DFT results

formula & space group & system & functional & remark & result \\
\hline
Pt diffusion in bulk Ir & - & - & DFT (PBEsol) & the same calculation in r2SCAN missed its lab check & E_m(Pt_Ir–V_Ir) 2.79 eV \\
diamond cubic Si & Fd-3m & Au on Si's site next to S on Si's site, net spin 2 μB at charge +1 and 1 μB at charge 0 & DD-r²SCAN + one-dimensional multiphonon theory with HSE06 coupling & the spin is unsure; from an extrapolated curve; other routes probably dominate; depends on where the coupling is taken; such values missed their lab check badly, and real capture can be far faster & direct non-radiative multiphonon capture cross-section for electrons at 300 K, defect initially in charge state +1 1.8e-21 cm² \\